{"compound": "ScYLa₂O₆", "space_group": "No. 146", "system": "substitutional titanium on the lanthanum site (site 2 of 2), 1 out of 6", "method": "HSE", "remark": "doubtful: the cell isn't fully relaxed", "computed largest energy gap near the Fermi level [eV]": 2.949, "computed ε(lowest unoccupied) − ε(highest occupied) [eV]": 2.949, "total magnetization of the cell [Bohr magnetons]": 1, "max. atomic spin moment ms [Bohr magnetons]": 0.837}
{"compound": "Zn₂SiGeP₄", "space_group": "No. 82", "method": "HSE12s", "electron band mass [mₑ]": 0.65}
{"compound": "NiCo₄", "space_group": "No. 71", "system": "(001) surface, film thickness 12.2 Å", "method": "GAM", "remark": "doubtful: it includes the strain energy of another functional's geometry", "surface energy σ [J/m²]": 2.77}
{"compound": "Sn₃Pd₄Sr₂As", "space_group": "No. 115", "system": "neutral tin-on-palladium antisite defect (site 1 of 3), 30-atom supercell, referenced to the pure elements", "method": "MACE-MPA-0 (machine-learned potential)", "formation energy [eV]": 0.96}